Ta3Mo [Pmma] was studied in DFT-PBEsol, where its volume equals 17.0 Å³ per atom.

Within DFT-r2SCAN, Ta₄Cr₃ intermetallic [P6/mmm] is found to have a volume of 15.3 Å³ per atom.

Within r²SCAN+rVV10, TaSn₃Te₄S₂Se₂ [Pm] is found to have a volume of 28.6 Å³ per atom.

Within DFT-r2SCAN, Sc₄Pd₂NiZn intermetallic [R-3m] is found to have a volume of 17.5 Å³ per atom.